Computed values

Crystal  Symmetry  Case  Method  Activation energy for cadmium migration by the vacancy mechanism along the most favourable path [eV]
Mg2CdO3  P-3m1, no. 164  ion: Cd, by: vacancy, directions: 1  r2SCAN (on a learned potential's structures, which DFT didn't relax again where its forces were small, with any size correction from that potential's own relaxations)  0.97